minyulite (KAl2(PO4)2(OH)·4H2O) by r2SCAN+rVV10 → zz component of the K electric-field-gradient tensor in its principal axis system -2.96 ×10²¹ V/m², EFG asymmetry parameter η at the K site 0.88, K quadrupolar coupling magnitude 4.31 MHz, highest-frequency K NQR line 2.42 MHz, zz component of the Al electric-field-gradient tensor in its principal axis system -1.32 ×10²¹ V/m², EFG asymmetry parameter η at the Al site 0.40
Rb3MoO3F3 (R3) by r2SCAN → me* in the ab plane 4.2 m₀, electron effective mass along c 6.4 m₀
Ca3MoN3 (Cmcm) by r2SCAN → density of states at the Fermi energy 0.046 per eV per atom
ScSi (Cmcm) by r2SCAN → intensity reflection coefficient at 450 nm 45 %, intensity reflection coefficient at 550 nm 44 %, intensity reflection coefficient at 633 nm 42 %, intensity reflection coefficient at 650 nm 42 %